First-principles data

Calculations on CdLi₂GeS₄ (space group I4̄) with r²SCAN yield a net spin moment of 0.00 Bohr magnetons per atom.
Calculations on BeZn₃Te₄ (space group I4̄2m) with r2SCAN+rVV10 yield a net spin moment of 0.00 Bohr magnetons per atom.
With r²SCAN, we obtain for B2O3 (space group P63/mcm) a net spin moment of 0.00 Bohr magnetons per atom.
Calculations on CaHgMo2O8 (space group P2/c) with r2SCAN+rVV10 yield a net spin moment of 0.00 Bohr magnetons per atom.
Calculations on V₁₂O₁₉ (space group P2) with r²SCAN yield a net spin moment of 0.30 Bohr magnetons per atom.
Calculations on Ir₄Fe (space group I4/m) with r²SCAN yield a net spin moment of 0.00 Bohr magnetons per atom.
With r²SCAN, we obtain for Ir₃KO₆ (space group Cmcm) a net spin moment of 0.00 Bohr magnetons per atom.
With r2SCAN+rVV10, we obtain for Cd₁₂Hg₂CuGdS₁₆ (space group I4̄2m) (remark: the magnetic order is undecided) a net spin moment of 0.22 Bohr magnetons per atom.